Calculated properties

At the r²SCAN level, orthorhombic W2O3(PO4)2 [#62] (temperature: 300 K) shows a median heat-carrier MFP of 16 nm, a κ-weighted median phonon speed of 2.1 km s⁻¹ and a median phonon lifetime (heat-carrying modes) of 8.3 ps.
According to r²SCAN, cubic Cd3ZnO4 [#215] (temperature: 300 K) has a median heat-carrier MFP of 43 nm, a κ-weighted median phonon speed of 2.1 km s⁻¹ and a median phonon lifetime (heat-carrying modes) of 20 ps.
At the r²SCAN level, rhombohedral Li8PuO6 [#148] (temperature: 300 K) shows a median heat-carrier MFP of 35 nm, a κ-weighted median phonon speed of 3.4 km s⁻¹ and a median phonon lifetime (heat-carrying modes) of 8.1 ps.
At the r2SCAN+rVV10 level, ScSiTe3 [P-31m] (at 600 K) shows a median heat-carrier MFP of 31 nm, a κ-weighted median phonon speed of 1.9 km s⁻¹ and a median phonon lifetime (heat-carrying modes) of 14 ps.
According to r²SCAN, cubic Cr3Pt [#223] (temperature: 600 K) has a median heat-carrier MFP of 21 nm, a κ-weighted median phonon speed of 2.4 km s⁻¹ and a median phonon lifetime (heat-carrying modes) of 9.0 ps.
At the r²SCAN level, monoclinic Cd2P3I [#15] (temperature: 300 K) shows a median heat-carrier MFP of 49 nm, a κ-weighted median phonon speed of 1.9 km s⁻¹ and a median phonon lifetime (heat-carrying modes) of 27 ps.
According to r²SCAN, cubic Ba2CePtO6 [#225] (temperature: 300 K) has a median heat-carrier MFP of 9.2 nm, a κ-weighted median phonon speed of 2.7 km s⁻¹ and a median phonon lifetime (heat-carrying modes) of 5.2 ps.
According to r²SCAN, cubic Co21Ga2B6 [#225] (temperature: 300 K) has a median heat-carrier MFP of 21 nm, a κ-weighted median phonon speed of 2.9 km s⁻¹ and a median phonon lifetime (heat-carrying modes) of 7.3 ps.
According to r2SCAN+U, BaW2O6 [C2/m] (at 300 K) has a median heat-carrier MFP of 13 nm, a κ-weighted median phonon speed of 2.2 km s⁻¹ and a median phonon lifetime (heat-carrying modes) of 6.6 ps.
According to r²SCAN, hexagonal BaTcO3 (temperature: 300 K) has a median heat-carrier MFP of 39 nm, a κ-weighted median phonon speed of 3.0 km s⁻¹ and a median phonon lifetime (heat-carrying modes) of 13 ps.
According to r²SCAN, monoclinic SrTi2O5 [#5] (temperature: 300 K) has a median heat-carrier MFP of 1.8 nm, a κ-weighted median phonon speed of 2.6 km s⁻¹ and a median phonon lifetime (heat-carrying modes) of 0.98 ps.
At the r²SCAN level, ZrCuSiAs-type LaZnAsO [P4/nmm] (at 600 K) shows a median heat-carrier MFP of 9.2 nm, a κ-weighted median phonon speed of 2.4 km s⁻¹ and a median phonon lifetime (heat-carrying modes) of 4.7 ps.
According to r2SCAN+U, rhombohedral CoSn(BO3)2 [#148] (temperature: 300 K) has a median heat-carrier MFP of 57 nm, a κ-weighted median phonon speed of 3.9 km s⁻¹ and a median phonon lifetime (heat-carrying modes) of 13 ps.
According to r2SCAN+rVV10, monoclinic Ba3Al2P4 [#15] (temperature: 600 K) has a median heat-carrier MFP of 27 nm, a κ-weighted median phonon speed of 2.3 km s⁻¹ and a median phonon lifetime (heat-carrying modes) of 10 ps.
According to r²SCAN, orthorhombic RhF4 [#43] (temperature: 600 K) has a median heat-carrier MFP of 16 nm, a κ-weighted median phonon speed of 2.3 km s⁻¹ and a median phonon lifetime (heat-carrying modes) of 6.1 ps.
According to r2SCAN+rVV10, WMo3Se8 [P-6m2] (at 600 K) has a median heat-carrier MFP of 62 nm, a κ-weighted median phonon speed of 2.8 km s⁻¹ and a median phonon lifetime (heat-carrying modes) of 18 ps.
According to r²SCAN, BaNiC2 [Amm2] (at 300 K) has a median heat-carrier MFP of 54 nm, a κ-weighted median phonon speed of 2.7 km s⁻¹ and a median phonon lifetime (heat-carrying modes) of 19 ps.
According to r2SCAN+U, UB4O8 [C2/c] (at 600 K) has a median heat-carrier MFP of 14 nm, a κ-weighted median phonon speed of 3.1 km s⁻¹ and a median phonon lifetime (heat-carrying modes) of 6.5 ps.
According to r²SCAN, monoclinic Gd2Mo3O12 (temperature: 300 K) has a median heat-carrier MFP of 2.0 nm, a κ-weighted median phonon speed of 1.8 km s⁻¹ and a median phonon lifetime (heat-carrying modes) of 1.2 ps.
At the r²SCAN level, Sr3TbRhO6 [R-3c] (at 600 K) shows a median heat-carrier MFP of 13 nm, a κ-weighted median phonon speed of 2.9 km s⁻¹ and a median phonon lifetime (heat-carrying modes) of 3.8 ps.
According to r²SCAN, cubic PtBe5 [#216] (temperature: 600 K) has a median heat-carrier MFP of 21 nm, a κ-weighted median phonon speed of 3.4 km s⁻¹ and a median phonon lifetime (heat-carrying modes) of 7.7 ps.
At the r²SCAN level, NdP5 [P21/m] (at 600 K) shows a median heat-carrier MFP of 31 nm, a κ-weighted median phonon speed of 2.9 km s⁻¹ and a median phonon lifetime (heat-carrying modes) of 9.3 ps.
According to r2SCAN+rVV10, monoclinic AuSbTe [#15] (temperature: 600 K) has a median heat-carrier MFP of 18 nm, a κ-weighted median phonon speed of 1.4 km s⁻¹ and a median phonon lifetime (heat-carrying modes) of 12 ps.
According to r²SCAN, orthorhombic Y3BiO7 [#63] (temperature: 300 K) has a median heat-carrier MFP of 27 nm, a κ-weighted median phonon speed of 3.2 km s⁻¹ and a median phonon lifetime (heat-carrying modes) of 7.0 ps.